crystal & space group & system & experiment & method & remark & surface energy per unit area [J/m^2] \\
\hline
alpha-quartz silicon dioxide(0001) & No. 154 & film thickness 11.0 Å & SiO2 (quartz, P3121): mean surface energy = 0.78 J/m² (powder) & r2SCAN & doubtful: it includes the strain energy of another functional's geometry & 2.5 \\
BiAs (bismuth arsenide) & No. 12 & (100) slab, film thickness 14.4 Å & - & PET-OMAD-S (machine-learned potential) & - & 0.2 \\
monoclinic cupric fluoride(001) & - & film thickness 4.7 Å & - & PBE & - & 0.6 \\
ScTaC2(11-20) & No. 166 & film thickness 6.4 Å & - & PET-OMat-S (machine-learned potential) & - & 2.8 \\
TiGeO4(100) & No. 31 & film thickness 7.3 Å & - & PBEsol & - & 1.9 \\
TiGeSi & C2/c & (001) surface, 4.3 Å film & - & PBEsol & - & 1.8 \\
TiIrO4 & Cmmm & (010) surface, 9.7 Å film & - & r2SCAN & - & 1.1 \\
TiO2 (titania) & No. 62 & (001) slab, film thickness 9.1 Å & TiO2 (rutile, P42/mnm): mean surface energy = 2.2 J/m² (calorimetry) & MACE-MPA-0 (machine-learned potential) & doubtful & 0.8 \\
IrPtSi2(100) & No. 31 & film thickness 3.5 Å & - & PET-OMat-S (machine-learned potential) & - & 1.4 \\
ordered GaP0.2As0.8(11-20) & No. 160 & film thickness 8.1 Å & - & LDA & doubtful: it includes the strain energy of another functional's geometry & 0.8 \\
ordered TiGe0.5Si1.5(100) & No. 5 & film thickness 4.2 Å & - & PBEsol & - & 1.8 \\
rock-salt SnTe & Fm-3m & (001) surface, 12.6 Å film & - & r2SCAN & - & 0.2 \\
Au & I4/mmm & (100) surface, 5.1 Å film & Au (Fm-3m): mean surface energy = 1.39 J/m² (polycrystal) & LDA & - & 1.6 \\
rock-salt scandium mononitride(001) & No. 225 & film thickness 13.4 Å & - & PBEsol & - & 1.4 \\
natroxalate (NaCO2) & - & (001) slab, film thickness 20.8 Å & - & r2SCAN+rVV10 & doubtful: it includes the strain energy of another functional's geometry & 2.0 \\
hexagonal indium(III) nitride(10-10) & - & film thickness 9.2 Å & - & r2SCAN & - & 1.4 \\
IrCuAl3(11-20) & No. 156 & film thickness 6.3 Å & - & SevenNet-l3i5 (machine-learned potential) & - & 1.4 \\
Ru5Ni & Pmn21 & (100) surface, 4.1 Å film & - & PET-OMat-S (machine-learned potential) & - & 2.9 \\
fluorite-type ScH2 & Fm-3m & (110) surface, 10.0 Å film & - & LDA & doubtful: it includes the strain energy of another functional's geometry & 1.5 \\
BaLi2GeS4(100) & No. 121 & film thickness 10.0 Å & - & r2SCAN+D3(BJ) & doubtful: it includes the strain energy of another functional's geometry & 0.6 \\
RuCoAl2(110) & No. 123 & film thickness 8.2 Å & - & PBEsol & - & 2.5 \\
Ca3BN3 & P4/mmm & (110) surface, 12.6 Å film & - & revPBE & doubtful: it includes the strain energy of another functional's geometry & 0.6 \\
Co2CSe(100) & No. 31 & film thickness 4.2 Å & - & MACE-MPA-0 (machine-learned potential) & - & 0.9 \\
hexagonal close-packed metallic lead(0001) & - & film thickness 8.9 Å & Pb (Fm-3m): mean surface energy = 0.61 J/m² & PET-OMat-S (machine-learned potential) & - & 0.3 \\